First-principles data

r²SCAN gives an O atom (bonded to 1 In and 3 Ga; to 3 Ga without the defect; 2.60 Å from the defect) at interstitial H (charge -1; as H on metal; nearest metals In at 1.9 Å, In at 1.9 Å, Ga at 2.3 Å, In at 3.2 Å and Ga at 3.3 Å) in amorphous InGaO_x (In/Ga = 2/1) (remark: not checked against measurements; a learned potential made the glass; usually not the lowest form at this charge; without the cell's charged background, about 0.2 eV higher per unit of positive charge; with the core hole its sign may differ) a ΔEB(O 1s, initial state) with respect to the pristine-film O average of 0.51 eV and an initial-state ΔBE(O 1s) vs. the same atom without the defect of -0.06 eV.
r²SCAN gives an O atom (neighbours Ga at 1.96 Å (which has 4 O), Zn at 2.02 Å (4 O), Ga at 2.07 Å (4 O), Zn at 2.10 Å (4 O); 2.48 Å from the defect) at an O vacancy (charge +2; the missing O was bonded to 1 Ga and 3 Zn; nearest metals Ga at 2.1 Å, Zn at 2.3 Å, Zn at 2.4 Å, Zn at 2.5 Å and Zn at 3.2 Å) in amorphous GaZnO_x (Ga/Zn = 1/2) (remark: not checked against measurements; a learned potential made the glass; without the cell's charged background, about 0.2 eV higher per unit of positive charge; with the core hole its sign may differ) a ΔEB(O 1s, initial state) with respect to the pristine-film O average of 1.13 eV and an initial-state ΔBE(O 1s) vs. the same atom without the defect of 1.24 eV.
r²SCAN gives an O atom (bonded to 1 In and 2 Zn; 3.47 Å from the defect) at an O vacancy holding one H (charge -1; as H on metal; the missing O was bonded to 1 In and 3 Zn; nearest metals Zn at 1.5 Å, Zn at 1.9 Å, In at 2.2 Å, Zn at 2.7 Å and Zn at 2.9 Å) in amorphous In-Zn oxide (In:Zn = 1:3) (remark: not checked against measurements; a learned potential made the glass; it may ionize in a larger cell; metals trap two of the electrons, and in HSE06 such forms are almost never as stable as charge +1; without the cell's charged background, about 0.2 eV higher per unit of positive charge; with the core hole its sign may differ) a ΔEB(O 1s, initial state) with respect to the pristine-film O average of -0.69 eV and an initial-state ΔBE(O 1s) vs. the same atom without the defect of 0.04 eV.
r²SCAN predicts that an O atom (bonded to 2 In and 1 Ga; 2.96 Å from the defect) at interstitial H (charge -1; as a hydroxyl; nearest metals Zn at 2.5 Å, Zn at 2.6 Å, Zn at 2.6 Å, Zn at 2.6 Å and In at 2.7 Å) in amorphous phase of In-Ga-Zn-O with 1:1:2 cation stoichiometry (remark: not checked against measurements; a learned potential made the glass; it may ionize in a larger cell; metals trap two of the electrons, and in HSE06 such forms are almost never as stable as charge +1; includes a lasting rearrangement of the glass; without the cell's charged background, about 0.2 eV higher per unit of positive charge; with the core hole its sign may differ) has a ΔEB(O 1s, initial state) with respect to the pristine-film O average of 0.01 eV and an initial-state ΔBE(O 1s) vs. the same atom without the defect of 0.04 eV.
r²SCAN gives an O atom (bonded to 2 In and 2 Ga; 2.59 Å from the defect) at interstitial H (charge -1; as H on metal; nearest metals Ga at 1.6 Å, Ga at 2.3 Å, Ga at 2.4 Å, Ga at 2.9 Å and In at 3.2 Å) in amorphous InGaO_x (In/Ga = 1/5) (remark: not checked against measurements; a learned potential made the glass; usually not the lowest form at this charge; without the cell's charged background, about 0.2 eV higher per unit of positive charge; with the core hole its sign may differ) a ΔEB(O 1s, initial state) with respect to the pristine-film O average of -0.06 eV and an initial-state ΔBE(O 1s) vs. the same atom without the defect of 0.14 eV.
r²SCAN gives an O atom (bonded to 1 In, 1 Ga and 1 Zn; 3.85 Å from the defect) at an O vacancy (charge +2; the missing O was bonded to 2 In and 1 Ga; nearest metals In at 2.3 Å, Ga at 2.6 Å, In at 2.8 Å, Zn at 3.0 Å and In at 3.8 Å) in amorphous phase of In-Ga-Zn-O with 4:1:1 cation stoichiometry (remark: not checked against measurements; a learned potential made the glass; without the cell's charged background, about 0.2 eV higher per unit of positive charge; with the core hole its sign may differ) a ΔEB(O 1s, initial state) with respect to the pristine-film O average of 0.28 eV and an initial-state ΔBE(O 1s) vs. the same atom without the defect of -0.05 eV.
r²SCAN predicts that an O atom (bonded to 3 In and 1 Ga; 3.00 Å from the defect) at an O vacancy holding two H (charge 0; as two H on metals; the missing O was bonded to 2 In and 2 Zn; nearest metals In at 2.1 Å, Zn at 2.3 Å, In at 2.4 Å, Zn at 2.6 Å and Zn at 3.7 Å) in amorphous phase of In-Ga-Zn-O with 5:1:3 cation stoichiometry (remark: not checked against measurements; a learned potential made the glass; with the core hole its sign may differ) has a ΔEB(O 1s, initial state) with respect to the pristine-film O average of -0.27 eV and an initial-state ΔBE(O 1s) vs. the same atom without the defect of 0.04 eV.
r²SCAN predicts that an O atom (bonded to 3 Ga; 3.89 Å from the defect) at interstitial H (charge +1; as a hydroxyl; nearest metals Ga at 2.3 Å, Ga at 2.4 Å, Ga at 2.7 Å, Ga at 2.9 Å and Ga at 3.1 Å) in amorphous Ga-Zn oxide (Ga:Zn = 5:1) (remark: not checked against measurements; a learned potential made the glass; without the cell's charged background, about 0.2 eV higher per unit of positive charge; with the core hole its sign may differ) has a ΔEB(O 1s, initial state) with respect to the pristine-film O average of 0.04 eV and an initial-state ΔBE(O 1s) vs. the same atom without the defect of 0.07 eV.
r²SCAN predicts that an O atom (bonded to 2 Ga and 1 Zn; 3.51 Å from the defect) at interstitial H (charge -1; as a hydroxyl; nearest metals Ga at 2.4 Å, Ga at 2.4 Å, Zn at 2.6 Å, Ga at 3.2 Å and Ga at 3.3 Å) in amorphous InGaZnO4 (cooled at 3 K/ps) (remark: not checked against measurements; a learned potential made the glass; it may ionize in a larger cell; metals trap two of the electrons, and in HSE06 such forms are almost never as stable as charge +1; without the cell's charged background, about 0.2 eV higher per unit of positive charge; with the core hole its sign may differ) has a ΔEB(O 1s, initial state) with respect to the pristine-film O average of 0.15 eV and an initial-state ΔBE(O 1s) vs. the same atom without the defect of 0.05 eV.
r²SCAN predicts that an O atom (bonded to 2 In and 2 Zn; to 2 In and 1 Zn without the defect; 3.75 Å from the defect) at interstitial H (charge +1; as a hydroxyl; nearest metals Zn at 2.4 Å, Zn at 2.4 Å, Zn at 2.5 Å, In at 2.7 Å and Zn at 2.7 Å) in amorphous InZnO_x (In/Zn = 1/5) (remark: not checked against measurements; a learned potential made the glass; without the cell's charged background, about 0.2 eV higher per unit of positive charge; with the core hole its sign may differ) has a ΔEB(O 1s, initial state) with respect to the pristine-film O average of 0.27 eV and an initial-state ΔBE(O 1s) vs. the same atom without the defect of 0.55 eV.
r²SCAN predicts that an O atom (neighbours Ga at 1.85 Å (which has 5 O), Ga at 1.92 Å (4 O), Ga at 1.96 Å (4 O); 2.35 Å from the defect) at an O vacancy holding one H (charge -1; as H on metal; the missing O was bonded to 3 Ga; nearest metals Ga at 1.5 Å, Ga at 1.7 Å, Ga at 2.0 Å, Ga at 3.1 Å and Ga at 3.3 Å) in Ga2O3 (amorphous) (remark: not checked against measurements; a learned potential made the glass; metals trap two of the electrons; without the cell's charged background, about 0.2 eV higher per unit of positive charge; with the core hole its sign may differ) has a ΔEB(O 1s, initial state) with respect to the pristine-film O average of -0.33 eV and an initial-state ΔBE(O 1s) vs. the same atom without the defect of -0.40 eV.
r²SCAN predicts that an O atom (neighbours Ga at 1.95 Å (which has 5 O), In at 2.10 Å (5 O), Zn at 2.13 Å (4 O), Zn at 2.13 Å (4 O); 3.1 Å from the defect) at an O vacancy holding one H (charge +1; as H on metal; the missing O was bonded to 3 In and 1 Zn; nearest metals In at 2.2 Å, In at 2.5 Å, Zn at 2.5 Å, In at 2.5 Å and In at 3.0 Å) in amorphous phase of In-Ga-Zn-O with 1:3:6 cation stoichiometry (remark: not checked against measurements; a learned potential made the glass; without the cell's charged background, about 0.2 eV higher per unit of positive charge; with the core hole its sign may differ) has a ΔEB(O 1s, initial state) with respect to the pristine-film O average of 0.50 eV and an initial-state ΔBE(O 1s) vs. the same atom without the defect of 0.35 eV.
r²SCAN predicts that an O atom (bonded to 4 In; 3.75 Å from the defect) at an O vacancy (charge 0; the missing O was bonded to 2 In and 2 Zn; nearest metals Zn at 1.7 Å, In at 1.8 Å, In at 2.1 Å, Zn at 2.3 Å and Zn at 3.0 Å) in amorphous InZnO_x (In/Zn = 1/1) (remark: not checked against measurements; a learned potential made the glass; with the core hole its sign may differ) has a ΔEB(O 1s, initial state) with respect to the pristine-film O average of -0.27 eV and an initial-state ΔBE(O 1s) vs. the same atom without the defect of -0.08 eV.
r²SCAN predicts that an O atom (bonded to 2 Ga and 1 Zn; 3.25 Å from the defect) at interstitial H (charge -1; as a hydroxyl; nearest metals Zn at 2.4 Å, Zn at 2.5 Å, Ga at 2.6 Å, Zn at 2.7 Å and Ga at 2.9 Å) in amorphous Ga-Zn oxide (Ga:Zn = 1:1) (remark: not checked against measurements; a learned potential made the glass; metals trap two of the electrons; without the cell's charged background, about 0.2 eV higher per unit of positive charge; with the core hole its sign may differ) has a ΔEB(O 1s, initial state) with respect to the pristine-film O average of -0.17 eV and an initial-state ΔBE(O 1s) vs. the same atom without the defect of -0.02 eV.
r²SCAN gives an O atom (bonded to 2 In and 1 Ga; 2.53 Å from the defect) at interstitial H (charge -1; as H on metal; nearest metals In at 1.7 Å, Ga at 2.7 Å, In at 2.8 Å, Ga at 2.8 Å and Ga at 3.4 Å) in amorphous InGaO_x (In/Ga = 1/1) (remark: not checked against measurements; a learned potential made the glass; usually not the lowest form at this charge; without the cell's charged background, about 0.2 eV higher per unit of positive charge; with the core hole its sign may differ) a ΔEB(O 1s, initial state) with respect to the pristine-film O average of 0.10 eV and an initial-state ΔBE(O 1s) vs. the same atom without the defect of 0.28 eV.
r²SCAN gives an O atom (bonded to 4 Zn; 2.59 Å from the defect) at interstitial H (charge -1; as H on metal; nearest metals Zn at 1.8 Å, Ga at 1.8 Å, Zn at 2.2 Å, Zn at 2.5 Å and Zn at 2.7 Å) in amorphous phase of In-Ga-Zn-O with 1:1:4 cation stoichiometry (remark: not checked against measurements; a learned potential made the glass; usually not the lowest form at this charge; without the cell's charged background, about 0.2 eV higher per unit of positive charge; with the core hole its sign may differ) a ΔEB(O 1s, initial state) with respect to the pristine-film O average of 0.56 eV and an initial-state ΔBE(O 1s) vs. the same atom without the defect of 0.08 eV.
r²SCAN predicts that an O atom (bonded to 1 In, 1 Ga and 2 Zn; 3.39 Å from the defect) at interstitial H (charge +1; as a hydroxyl; nearest metals In at 2.4 Å, Zn at 2.5 Å, In at 2.6 Å, In at 2.7 Å and In at 3.0 Å) in amorphous phase of In-Ga-Zn-O with 5:1:6 cation stoichiometry (remark: not checked against measurements; a learned potential made the glass; without the cell's charged background, about 0.2 eV higher per unit of positive charge; with the core hole its sign may differ) has a ΔEB(O 1s, initial state) with respect to the pristine-film O average of 0.33 eV and an initial-state ΔBE(O 1s) vs. the same atom without the defect of 0.18 eV.
r²SCAN gives an O atom (bonded to 2 Ga and 2 Zn; 2.26 Å from the defect) at an O vacancy holding two H (charge 0; as two H on metals; the missing O was bonded to 2 Ga and 2 Zn; nearest metals Zn at 1.9 Å, Ga at 2.0 Å, Ga at 2.1 Å, Zn at 2.4 Å and Zn at 3.4 Å) in amorphous In-Ga-Zn oxide (In:Ga:Zn = 1:3:2) (remark: not checked against measurements; a learned potential made the glass; with the core hole its sign may differ) a ΔEB(O 1s, initial state) with respect to the pristine-film O average of 0.43 eV and an initial-state ΔBE(O 1s) vs. the same atom without the defect of 0.20 eV.
r²SCAN gives an O atom (bonded to 2 In and 1 Ga; to 2 In and 2 Ga without the defect; 2.24 Å from the defect) at an O vacancy (charge +2; the missing O was bonded to 2 In and 2 Ga; nearest metals Ga at 2.3 Å, In at 2.4 Å, Ga at 2.4 Å, In at 2.4 Å and Ga at 3.3 Å) in amorphous InGaO_x (In/Ga = 1/2) (remark: not checked against measurements; a learned potential made the glass; without the cell's charged background, about 0.2 eV higher per unit of positive charge; with the core hole its sign may differ) a ΔEB(O 1s, initial state) with respect to the pristine-film O average of -0.01 eV and an initial-state ΔBE(O 1s) vs. the same atom without the defect of 0.28 eV.
r²SCAN predicts that an O atom (bonded to 1 In and 2 Ga; to 3 Ga without the defect; 2.30 Å from the defect) at an O vacancy (charge +2; the missing O was bonded to 3 In and 1 Ga; nearest metals In at 2.4 Å, In at 2.5 Å, In at 2.5 Å, Ga at 2.5 Å and Ga at 3.2 Å) in amorphous phase of In-Ga-Zn-O with 1:4:1 cation stoichiometry (remark: not checked against measurements; a learned potential made the glass; includes a lasting rearrangement of the glass; without the cell's charged background, about 0.2 eV higher per unit of positive charge; with the core hole its sign may differ) has a ΔEB(O 1s, initial state) with respect to the pristine-film O average of -0.21 eV and an initial-state ΔBE(O 1s) vs. the same atom without the defect of -0.26 eV.
r²SCAN gives an O atom (bonded to 3 In and 1 Zn; 2.99 Å from the defect) at interstitial H (charge -1; as a hydroxyl; nearest metals Zn at 2.4 Å, Zn at 2.7 Å, In at 2.7 Å, In at 2.9 Å and In at 2.9 Å) in amorphous In-Ga-Zn oxide (In:Ga:Zn = 3:1:1) (remark: not checked against measurements; a learned potential made the glass; metals trap two of the electrons, and in HSE06 such forms are almost never as stable as charge +1; includes a lasting rearrangement of the glass; without the cell's charged background, about 0.2 eV higher per unit of positive charge; with the core hole its sign may differ) a ΔEB(O 1s, initial state) with respect to the pristine-film O average of -0.20 eV and an initial-state ΔBE(O 1s) vs. the same atom without the defect of 0.02 eV.
r²SCAN gives an O atom (bonded to 3 Ga; 2.89 Å from the defect) at an O vacancy holding one H (charge +1; as H on metal; the missing O was bonded to 1 Ga and 3 Zn; nearest metals Ga at 1.8 Å, Zn at 2.1 Å, Zn at 2.6 Å, Zn at 2.8 Å and Ga at 3.2 Å) in amorphous GaZnO_x (Ga/Zn = 1/5) (remark: not checked against measurements; a learned potential made the glass; without the cell's charged background, about 0.2 eV higher per unit of positive charge; with the core hole its sign may differ) a ΔEB(O 1s, initial state) with respect to the pristine-film O average of 0.24 eV and an initial-state ΔBE(O 1s) vs. the same atom without the defect of -0.01 eV.
r²SCAN gives an O atom (bonded to 2 Ga and 1 Zn; 3.02 Å from the defect) at an O vacancy (charge +2; the missing O was bonded to 2 Ga and 2 Zn; nearest metals Ga at 2.2 Å, Zn at 2.4 Å, Ga at 2.4 Å, Zn at 2.7 Å and Zn at 2.8 Å) in amorphous GaZnO_x (Ga/Zn = 2/1) (remark: not checked against measurements; a learned potential made the glass; without the cell's charged background, about 0.2 eV higher per unit of positive charge; with the core hole its sign may differ) a ΔEB(O 1s, initial state) with respect to the pristine-film O average of 0.15 eV and an initial-state ΔBE(O 1s) vs. the same atom without the defect of 0.12 eV.
r²SCAN predicts that an O atom (bonded to 2 Ga and 2 Zn; 3.07 Å from the defect) at an O vacancy holding two H (charge +2; as one H on metal and a hydroxyl; the missing O was bonded to 2 Ga and 1 Zn; nearest metals Ga at 1.6 Å, Zn at 2.7 Å, Ga at 2.8 Å, Ga at 2.8 Å and Ga at 3.1 Å) in amorphous In-Ga-Zn oxide (In:Ga:Zn = 1:2:1) (remark: not checked against measurements; a learned potential made the glass; without the cell's charged background, about 0.2 eV higher per unit of positive charge; with the core hole its sign may differ) has a ΔEB(O 1s, initial state) with respect to the pristine-film O average of 0.19 eV and an initial-state ΔBE(O 1s) vs. the same atom without the defect of 0.03 eV.
r²SCAN gives an O atom (bonded to 1 In and 2 Ga; to 2 In and 2 Ga without the defect; 3.39 Å from the defect) at interstitial H (charge +1; as a hydroxyl; nearest metals Ga at 2.3 Å, In at 2.6 Å, In at 2.7 Å, In at 2.9 Å and In at 2.9 Å) in amorphous In-Ga-Zn oxide (In:Ga:Zn = 2:3:1) (remark: not checked against measurements; a learned potential made the glass; without the cell's charged background, about 0.2 eV higher per unit of positive charge; with the core hole its sign may differ) a ΔEB(O 1s, initial state) with respect to the pristine-film O average of 0.13 eV and an initial-state ΔBE(O 1s) vs. the same atom without the defect of 0.15 eV.
r²SCAN predicts that an O atom (bonded to 1 In and 3 Zn; 3.34 Å from the defect) at an O vacancy holding two H (charge +2; as one H on metal and a hydroxyl; the missing O was bonded to 3 In and 1 Zn; nearest metals Zn at 1.9 Å, In at 2.1 Å, In at 2.2 Å, Ga at 3.7 Å and In at 3.8 Å) in amorphous phase of In-Ga-Zn-O with 2:1:2 cation stoichiometry (remark: not checked against measurements; a learned potential made the glass; without the cell's charged background, about 0.2 eV higher per unit of positive charge; with the core hole its sign may differ) has a ΔEB(O 1s, initial state) with respect to the pristine-film O average of -0.18 eV and an initial-state ΔBE(O 1s) vs. the same atom without the defect of -0.03 eV.
r²SCAN gives an O atom (neighbours Zn at 1.98 Å (which has 4 O), In at 2.16 Å (6 O), In at 2.19 Å (6 O), In at 2.30 Å (6 O)) in amorphous InZnO_x (In/Zn = 2/1) (pristine, quenched model 6) (remark: not checked against measurements; a learned potential made the glass) a ΔEB(O 1s, initial state) with respect to the pristine-film O average of -0.01 eV.
r²SCAN gives an O atom (bonded to 4 In; 3.99 Å from the defect) at an O vacancy holding one H (charge +1; as H on metal; the missing O was bonded to 4 In; nearest metals In at 2.2 Å, In at 2.4 Å, In at 2.6 Å, In at 2.7 Å and Ga at 2.9 Å) in amorphous InGaO_x (In/Ga = 3/1) (remark: not checked against measurements; a learned potential made the glass; without the cell's charged background, about 0.2 eV higher per unit of positive charge; with the core hole its sign may differ) a ΔEB(O 1s, initial state) with respect to the pristine-film O average of -0.43 eV and an initial-state ΔBE(O 1s) vs. the same atom without the defect of -0.04 eV.
r²SCAN predicts that an O atom (bonded to 3 In; 2.69 Å from the defect) at an O vacancy holding two H (charge +2; as one H on metal and a hydroxyl; the missing O was bonded to 4 In; nearest metals In at 2.0 Å, In at 2.3 Å, In at 2.4 Å, In at 2.9 Å and In at 4.0 Å) in In2O3 (amorphous) (remark: not checked against measurements; a learned potential made the glass; without the cell's charged background, about 0.2 eV higher per unit of positive charge; with the core hole its sign may differ) has a ΔEB(O 1s, initial state) with respect to the pristine-film O average of -0.16 eV and an initial-state ΔBE(O 1s) vs. the same atom without the defect of 0.47 eV.
r²SCAN predicts that an O atom (bonded to 3 In; to 4 In without the defect; 3.05 Å from the defect) at an O vacancy (charge +2; the missing O was bonded to 1 In and 2 Zn; nearest metals In at 2.2 Å, Zn at 2.3 Å, Zn at 2.5 Å, In at 3.2 Å and In at 3.7 Å) in amorphous In-Zn oxide (In:Zn = 5:1) (remark: not checked against measurements; a learned potential made the glass; without the cell's charged background, about 0.2 eV higher per unit of positive charge; with the core hole its sign may differ) has a ΔEB(O 1s, initial state) with respect to the pristine-film O average of 0.48 eV and an initial-state ΔBE(O 1s) vs. the same atom without the defect of 0.19 eV.
r²SCAN gives an O atom (bonded to 3 In and 1 Zn; 2.60 Å from the defect) at an O vacancy holding one H (charge -1; as H on metal; the missing O was bonded to 2 In and 2 Zn; nearest metals Zn at 1.5 Å, In at 1.7 Å, Zn at 2.1 Å, In at 2.5 Å and In at 3.5 Å) in amorphous In-Ga-Zn oxide (In:Ga:Zn = 2:1:3) (remark: not checked against measurements; a learned potential made the glass; it may ionize in a larger cell; metals trap two of the electrons, and in HSE06 such forms are almost never as stable as charge +1; without the cell's charged background, about 0.2 eV higher per unit of positive charge; with the core hole its sign may differ) a ΔEB(O 1s, initial state) with respect to the pristine-film O average of -0.45 eV and an initial-state ΔBE(O 1s) vs. the same atom without the defect of -0.07 eV.
r²SCAN gives an O atom (bonded to 2 In and 2 Zn; 2.48 Å from the defect) at an O vacancy holding two H (charge +2; as one H on metal and a hydroxyl; the missing O was bonded to 2 In and 2 Zn; nearest metals In at 2.1 Å, Zn at 2.1 Å, Zn at 2.4 Å, In at 2.8 Å and Zn at 3.0 Å) in amorphous InZnO_x (In/Zn = 1/2) (remark: not checked against measurements; a learned potential made the glass; without the cell's charged background, about 0.2 eV higher per unit of positive charge; with the core hole its sign may differ) a ΔEB(O 1s, initial state) with respect to the pristine-film O average of 0.26 eV and an initial-state ΔBE(O 1s) vs. the same atom without the defect of 0.45 eV.